Task: estimate the DFT-r2SCAN result for the (110) surface of Y4Ir3 [I-43d].
Answer: E$_{surf}$ 1.33 J/m²

Task: estimate the DFT (LDA) result for the (001) surface of TiPt5Si [P4/mmm].
Answer: E$_{surf}$ 2.10 J/m²

Q: What does DFT-r2SCAN give for the (210) facet of CsGe [P-43n, no. 218]?
A: The E$_{surf}$ is 0.25 J/m².

Task: estimate the DFT-r2SCAN result for the (170) facet of MgRhSn$_2$ [Cmcm, no. 63].
Answer: E$_{surf}$ 0.78 J/m²

Task: estimate the r2SCAN+rVV10 result for the (101) facet of diselenium pentoxide [P2$_1$/c, no. 14].
Answer: E$_{surf}$ 0.18 J/m²

Task: estimate the DFT-r2SCAN result for the (010) surface of ScGeBi [Cmcm].
Answer: E$_{surf}$ 0.12 J/m²

Q: What does r2SCAN+rVV10 give for the (310) surface of Sm5Ag2Sb [I4/mcm]?
A: The E$_{surf}$ is 1.13 J/m².

Q: What does DFT-r2SCAN give for the (102) facet of BeGaAsTe [I2$_1$2$_1$2$_1$, no. 24]?
A: The E$_{surf}$ is 0.59 J/m².

Task: estimate the r2SCAN+rVV10 result for the (001) facet of NaSr$_2$SbTe [P4/nmm, no. 129].
Answer: E$_{surf}$ 0.40 J/m²

Task: estimate the DFT-r2SCAN result for the (111) facet of Co$_{10}$GeB$_3$ [Fm-3m, no. 225].
Answer: E$_{surf}$ 2.17 J/m²

Q: What does DFT-r2SCAN give for the (210) surface of Ru2NbAl [Fm-3m]?
A: The E$_{surf}$ is 3.11 J/m².

Task: estimate the DFT-r2SCAN result for the (110) facet of Pb$_2$HfO$_6$ [Pbcn, no. 60].
Answer: E$_{surf}$ 1.22 J/m²

Q: What does DFT-r2SCAN give for the (051) surface of YHf2Au7 [Pmmn]?
A: The E$_{surf}$ is 1.23 J/m².

Task: estimate the r2SCAN+rVV10 result for the (112) facet of Be$_4$P$_2$BrCl [I-42m, no. 121].
Answer: E$_{surf}$ 0.67 J/m²

Q: What does r2SCAN+rVV10 give for the (110) facet of Ba$_3$Ge(PF$_6$)$_8$ [C2, no. 5] (remark: perhaps lowered by a distortion)?
A: The E$_{surf}$ is 0.13 J/m².

Q: What does DFT-r2SCAN give for the (130) surface of MgZn4O5 [Pna21]?
A: The E$_{surf}$ is 1.22 J/m².